Within r2SCAN, the lithium manganese sulfide LiMnS2 [C2/m] is found to have a maximum on-site magnetic moment of 3.62 μ_B, a magnetization of 0.00 T and an energy change from FM to the most stable non-FM ordering of -62 meV per magnetic atom.
Within r2SCAN, Ta5NiGa2 [I4/mcm] is found to have a mean atomic volume of 16 Å3/atom.
Within r2SCAN, intermetallic SrPd2ZnGa [I4mm] is found to have a calculated E_g of 0.0 eV.
the cesium silver tantalum sulfide Cs2AgTaS4 [Fddd] was studied in r²SCAN+rVV10, where its ρ_calc equals 4.46 g cm⁻³, its decomposition energy (negative if stable) equals -13 meV per atom and its energy of cohesion equals 4.43 eV per atom.
the rubidium tungsten oxide Rb2WO4 [Cmcm] was studied in PBE, where its net magnetization equals 0.0 μB/atom.
Within r²SCAN+rVV10, Cs3Fe3O4F4 [P-4] is found to have a ρ_calc of 3.99 g cm⁻³, a decomposition energy (negative if stable) of 115 meV per atom and an energy of cohesion of 4.54 eV per atom.
Within r²SCAN+rVV10, the rubidium lithium cobalt bromide Rb2LiCoBr6 [P-3m1] is found to have a ρ_calc of 4.24 g cm⁻³, a decomposition energy (negative if stable) of 5 meV per atom and an energy of cohesion of 3.08 eV per atom.
SrMnSbAs [I4/mmm] was studied in r2SCAN, where its ΔH_f equals -0.9 eV per atom.
Ti4NiAg [P4/mmm] was studied in r2SCAN, where its bulk modulus B_0 equals 134 GPa.
the rubidium iron titanium oxide RbFeTi2O6 [Cmcm] was studied in r2SCAN, where its maximum on-site magnetic moment equals 3.78 μ_B, its magnetization equals 0.00 T and its energy change from FM to the most stable non-FM ordering equals -137 meV per magnetic atom.
the thallium praseodymium mercury telluride TlPrHgTe3 [R3m] was studied in r²SCAN+rVV10, where its ΔH_f equals -0.9 eV per atom.
the niobium molybdenum nitride NbMoN [P4/nmm] was studied in r2SCAN, where its shear modulus equals 170 GPa and its Young's modulus of elasticity equals 431 GPa.
Within PBE, intermetallic ScFe6Ga6 [Immm] is found to have a net magnetization of 0.8 μB/atom.
Within r²SCAN+rVV10, CsGaSnTe4 [I-4] is found to have a ΔH_f of -0.5 eV per atom.
Within r²SCAN+rVV10, the thallium bismuth chloride Tl3BiCl6 [P4_2/m] is found to have a ΔH_f of -1.3 eV per atom.
the iron vanadium molybdenum oxide FeVMoO7 [R3] was studied in r²SCAN+U, where its ρ_calc equals 3.00 g cm⁻³ and its decomposition energy (negative if stable) equals 6 meV per atom.
the niobium tungsten oxide NbW3O8 [P1] was studied in r2SCAN (remark: the magnetic order is undecided), where its maximum on-site magnetic moment equals 0.16 μ_B, its magnetization equals 0.00 T, its absolute value of the spin polarization at E_F equals 0.0 % and its energy change from FM to the most stable non-FM ordering equals -3.1 meV per magnetic atom.
Within r²SCAN+U, the magnesium iron palladium oxide MgFe2PdO6 [R3] is found to have a ΔH_f of -1.6 eV per atom.
Rb3Cu2Cl7 [Ccce] was studied in HSE06, where its net magnetization equals 0.0 μB/atom.
Within r²SCAN+rVV10, Ni2PdO6 [P-31m] is found to have a shear modulus of 51 GPa and a Young's modulus of elasticity of 127 GPa.
Within PBE, HgCuSBr [Pmma] is found to have a net magnetization of 0.0 μB/atom.
intermetallic Ca6OsGa2 [Immm] was studied in r2SCAN, where its mean atomic volume equals 29 Å3/atom.
the cesium cobalt oxide Cs2Co2O5 [C2/m] was studied in r²SCAN+U, where its mean atomic volume equals 19 Å3/atom.
ICl7 [P1] was studied in rVV10, where its mean atomic volume equals 29 Å3/atom.
La2ScAlO6 [I4/m] was studied in PBE, where its mean atomic volume equals 12 Å3/atom.
intermetallic Mg11Bi8 [P-3m1] was studied in r²SCAN+rVV10, where its bulk modulus B_0 equals 35 GPa.
Within r²SCAN, from the elastic constants, cubic double perovskite TaScBa2O6 is found to have a v_L (polycrystal) of 6.51 km s⁻¹, a polycrystalline shear wave velocity v_s of 3.81 km s⁻¹ and an elastic Debye temperature of 522 K.
Within r2SCAN, MnZnAl [I4mm] is found to have a ρ_calc of 5.74 g cm⁻³, an energy of cohesion of 2.91 eV per atom and a DOS(E_F) of 0.352 per eV per atom.
Within PBEsol+DMFT at 600 K, paramagnetic, Mn3(BO3)2 [Pnnm] (double counting: following, kelvin: 600) is found to have a paramagnetic bandgap E_g calculated with DMFT of 4.7 eV, a largest long-lived local moment along one axis in paramagnetic DMFT of 4.9 μ_B and a largest single-axis instantaneous local moment from dynamical mean-field theory of 4.88 μ_B.
Cs2HgPt2Se4 [Fmmm] was studied in r2SCAN, where its net magnetization equals 0.0 μB/atom.
Within r2SCAN, the lanthanum manganese gallium oxide La2MnGaO6 [C2/m] is found to have a mean atomic volume of 12 Å3/atom.
Within HSE06, SnSiP2 [R3m] is found to have a calculated E_g of 0.6 eV.